{"formula": "atomic I adsorbed on Al-terminated θ-CuAl2(001) precovered with 6.8 I per nm²", "case": "1.46 nm² cell", "xc": "rev-vdW-DF2", "remark": "the surface itself rearranges", "d(I_ads–Al_surf), shortest [Å]": 2.74}
{"formula": "CH3I adsorbed on Al-terminated Ni2Al3(10-11)", "xc": "rev-vdW-DF2", "d(I_ads–Al_surf), shortest [Å]": 2.83, "d(C–H) in the adsorbate [Å]": 1.09, "d(C–I) in the adsorbate [Å]": 2.25}